Calculated properties

* cubic indium oxide, Te substituting for O, charge +1, spin 1/2, about C1 symmetry, nucleus: In with 6 O at 2.13 to 2.22 Å, 5.51 Å from the atom with the most spin: DFT-HSE06 (remark: this charge is never the stable one; the isotropic part lacks core polarization) Fermi contact hyperfine parameter a of ¹¹⁵In 48.7 MHz, b(¹¹⁵In) (A∥ = a + 2b) 1.61 MHz